Simulation summary

otherwise H-terminated Si(110), band of the bend of SiH bonded to three Si (4 modes per cell) beside the reacting site before the step AsH3(g) → AsH2* + H* (at two bonded surface atoms (bare Ge and bare Ge)), 1.3 nm² supercell
functional: rev-vdW-DF2
intensity-weighted mean harmonic frequency: 603 cm^-1

hydroxylated (101) face of α-cristobalite SiO2 with 4.9 OH nm⁻² present as single silanols, band of the Si-O stretch of OH bonded to Si (mixed with the bend of OH bonded to Si; motion of the slab's own bonds; the lower in wavenumber of 2 such; one mode per cell) at the reacting site after the step O-H* + Hf(MeCp)2Me(OMe) → O-Hf(MeCp)Me(OMe)* + MeCpH, 1.6 nm² supercell
functional: r²SCAN+rVV10
remark: such values missed their lab check in r2SCAN+rVV10; the product may have lower forms
harmonic wavenumber: 902 cm^-1

Ru(0001), with a quarter layer of O in hcp hollows (2×2), band of the symmetric Ti-O stretch of O bonded to three Ru and Ti (mixed with the Ru-O stretch of O bonded to three Ru and Ti; one mode per cell) at the reacting site after the step TiCl4 → TiCl3* + Cl*, 1.0 nm² supercell
functional: rev-vdW-DF2
remark: such values missed their lab check in r2SCAN+rVV10; the product may have lower forms
harmonic wavenumber: 592 cm^-1

bare α-Al2O3(0001), band of the rock of CH3 bonded to Si (the 3rd highest in wavenumber of 3 such; one mode per cell) at the reacting site after the step SiMe3(NMe2) → SiMe3* + NMe2*, 1.4 nm² cell
functional: r²SCAN+rVV10
remark: such values missed their lab check in r2SCAN+rVV10; other bonds also changed, which the equation doesn't show; the product may have lower forms
harmonic wavenumber: 730 cm^-1
harmonic wavenumber ν̃ of the deuterated analogue (D instead of H): 545 cm^-1

bare MgO(100) surface, gain peak (mostly the antisymmetric C-H stretch of CH3 bonded to Si) in the infrared difference spectrum (after less before, reacting groups only, field normal to the surface, 20 cm-1 line width) of the step SiMe3(NMe2) → SiMe3* + NMe2*, 1.4 nm² supercell
functional: r²SCAN+rVV10
remark: such values missed their lab check in r2SCAN+rVV10; the product may have lower forms
harmonic wavenumber: 3097 cm^-1

OH-terminated amorphous InGaZnO4 (6.9 OH nm⁻²), band of the torsion of OH bonded to Ga (one mode per cell) at the reacting site before the step O-H* + WF6 → O-WF5* + HF, 1.2 nm² supercell
functional: DFT (PBEsol)
remark: such values missed their lab check in r2SCAN+rVV10; one small patch, and a learned potential made the glass
harmonic wavenumber: 576 cm^-1

β-Si3N4(0001) functionalized with NH2 at 6.0/nm² and NH at 6.0/nm², band of the rock of NH2 bonded to Hf (one mode per cell) at the reacting site after the step N-Hf(NH2)(NEtMe)2* + NH3 → N-Hf(NH2)2(NEtMe)* + HNEtMe (earlier: Hf(NEtMe)4 binds at N-H and loses NEtMe as HNEtMe, then NH3 replaces the grafted group's NEtMe with NH2, releasing HNEtMe), 1.5 nm² supercell
functional: r²SCAN+rVV10
remark: such values missed their lab check in r2SCAN+rVV10; the product may have lower forms; less sure, as it couples to atoms that were held
harmonic wavenumber: 504 cm^-1
harmonic wavenumber ν̃ of the deuterated analogue (D instead of H): 392 cm^-1

wurtzite ZnO, Al-Na pair (Al_Zn–Na_Zn), charge 0, C1 symmetry, local vibrational mode: the 7th highest of 7, in a phonon gap
functional: DFT (r2SCAN)
remark: its lab check passed, but had no case like this
harmonic wavenumber: 307 cm^-1

clean monoclinic HfO2(-111) surface, band of the skeletal bend at N bonded to two C, Hf and Si (mixed with the skeletal bend at Si bonded to two C, N and O; one mode per cell) at the reacting site after the step SiMe2(NMe2)2 → SiMe2(NMe2)* + NMe2*, 1.3 nm² supercell
functional: rev-vdW-DF2
remark: such values missed their lab check in r2SCAN+rVV10; the product may have lower forms
harmonic wavenumber: 406 cm^-1

diamond-cubic Ge, Sn-H pair (Sn_Ge–H_i), at the measured lattice, charge -1, C3v symmetry, local vibrational mode: the highest of 2, mainly a stretch of Ge-H
functional: DFT (r2SCAN)
remark: the cell may be too small
harmonic wavenumber: 1424 cm^-1
harmonic frequency calculated in the 64-atom host supercell with one k-point: 1468 cm^-1
harmonic frequency with the defect's H replaced by D: 1011 cm^-1